## monoclinic Nb2SiO7 (C2)
r2SCAN+rVV10 results
net moment: 0.0 μB/atom

## rhombohedral manganese sulfite (R-3)
r2SCAN+U results
net moment: 0.0 μB/atom

## Ca2SnS4 (P21/m)
r2SCAN+rVV10 results
net moment: 0.0 μB/atom

## tetragonal TiRuO4 (I4_1md)
r2SCAN+U results
net moment: 0.0 μB/atom

## triclinic AuGaSiF6 (P1)
r2SCAN results
net moment: 0.0 μB/atom

## tetragonal HfTaFe4Sn2 (P4/mmm)
r2SCAN results
net moment: 0.0 μB/atom

## tetragonal HfNbNi2 (P4/mmm)
r2SCAN results
net moment: 0.0 μB/atom

## rhombohedral PbY2ZrO6 (R3)
r2SCANh results
net moment: 0.0 μB/atom

## triclinic Co2Al2S5 (P1)
r2SCAN+rVV10 results
net moment: 0.1 μB/atom

## monoclinic CuZnO2 (C2/m)
r2SCAN results
net moment: 0.0 μB/atom

## orthorhombic LaV3SiBi (Amm2)
r2SCAN results
remark: the magnetic order is undecided
net moment: 0.1 μB/atom

## orthorhombic CaFeIn (Cmmm)
r2SCAN results
remark: the magnetic order is undecided
net moment: 0.9 μB/atom